When the reaction CHCCHC* → 2 CHC* on Rh(100) is calculated with rev-vdW-DF2 (remark: this method missed its lab check), the ETS − EIS, with the adsorbed reactant as initial state is 0.94 eV.
We ran RPBE//rev-vdW-DF2 on CH₃C(CH₃)CH₃* → CH₃C(CH₂)CH₃* + H* on the Al-terminated NiAl(100) surface and found that its ETS − EIS, with the adsorbed reactant as initial state is 1.20 eV.
We ran rev-vdW-DF2 on the reaction Ru(Me-amd)2(CO)2* → Ru(CH3NC(CH3)NCH2)(Me-amd)(CO)2* + H* on Al-terminated RuAl(100) precovered with 1.9 CH3CH(CH2)CH3 per nm² (1.61 nm² cell, Me-amd: N,N'-dimethylacetamidinate) (remark: this method missed its lab check on clean surfaces' barriers) and found that its ETS − EIS, with the adsorbed reactant as initial state is 1.17 eV.
When the reaction Mo(N(CH₃)₂)4* → Mo(N(CH₃)₂)3* + N(CH₃)₂* on Mo(321) precovered with 5.4 Si per nm² (supercell area of 1.67 nm²) is calculated with rev-vdW-DF2 (remark: this method missed its lab check on clean surfaces' barriers; the barrier may be too high, as the path starts above the reactants' lowest state; only an estimate, as no saddle converged), the ETS − EIS, with the adsorbed reactant as initial state is 0.78 eV and the transition-state energy referenced to the vapor-phase reactant is -0.50 eV.
When the reaction Ru(C2H5)Cp(CO)2* → Ru(cyclo[CCHCHCHCH])(C2H5)(CO)2* + H* on Ru(10-15) precovered with 8.9 O per nm² (supercell area of 1.69 nm²) is calculated with rev-vdW-DF2 (remark: this method missed its lab check on clean surfaces' barriers; the layer rearranges into a higher form than its reference, and a lower one may exist; the layer has a lower arrangement that the search missed; the search may have missed a lower arrangement of the layer), the ETS − EIS, with the adsorbed reactant as initial state is 0.71 eV.
We ran r²SCAN+rVV10//rev-vdW-DF2 on the reaction Ir(CH2CHCH2)3* → Ir(CH2CHCH2)2* + CH2CHCH2* on Ir(111) precovered with 3.7 NH per nm² (1.61 nm² cell) (remark: the same calculation in rev-vdW-DF2 missed its lab check on clean surfaces' barriers; the layer rearranges into a lower form than its reference; counts from the reactant's rearranged layer; the top may be too high, as its layer is in a higher form than the reactant's; the search may have missed a lower arrangement of the layer; DFT didn't follow the whole path; the saddle is mainly another motion than the bond's breaking) and found that its ETS − EIS, with the adsorbed reactant as initial state is 0.89 eV.
We ran r²SCAN+rVV10//rev-vdW-DF2 on the reaction CH3NC(CH2)NCH3* → CH3NCNCH3* + CH2* on Si-terminated CoSi2(111) precovered with 5.4 Cl per nm² (1.12 nm² cell) (remark: the same calculation in rev-vdW-DF2 missed its lab check on clean surfaces' barriers; the surface itself rearranges; the layer rearranges into a lower form than its reference; the layer has a lower arrangement that the search missed; counts from the reactant's rearranged layer; the barrier may be too low, as DFT didn't follow the whole path) and found that its ETS − EIS, with the adsorbed reactant as initial state is 1.06 eV and its reverse activation energy relative to the separately adsorbed products is 1.45 eV.